Computed values

Crystal & System & Functional & Remark & C_Q(¹⁷O) [MHz] & η$_{Q}$ \\
\hline
low-density non-crystalline InGaZnO$_{4}$ (mass density 5.24 g/cm³) & O atom (bonded to 1 In, 1 Ga and 1 Zn; 3.57 Å from the defect) at an O vacancy (charge 0; the missing O was bonded to 1 In and 2 Zn; nearest metals In at 1.7 Å, Zn at 1.7 Å, Zn at 2.9 Å, Ga at 3.1 Å and Ga at 3.3 Å) & r2SCAN & such values missed their lab check; a learned potential made the glass & 3.23 & 0.77 \\